DFT results

the Ge3SSeTe (010) surface [Cm] (9.9 Å film) was studied in DFT (PBEsol), where its mean distance to the nearest neighbour equals 2.519 Å, its distance between the film's outermost nuclei equals 8.178 Å and its shortest distance between two atoms equals 2.291 Å.

A neutral vacancy on the silicon sublattice (next to 3 Co and 1 Ni) in HfCoNiSi3 [R3m] (24-atom cell, from the pure elements) was studied in BLYP (remark: doubtful: it includes the strain energy of another functional's geometry), where its defect formation energy equals 0.24 eV.

HfPdSi [Pnma] was studied in DFT (PBEsol), where its energy of formation equals -1.03 eV/atom.

MgCdZnTe3 [Cm] was studied in DFT (PBEsol), where its transverse speed of sound in a polycrystal equals 1.739 km/s and its elastic Debye temperature equals 183.6 K.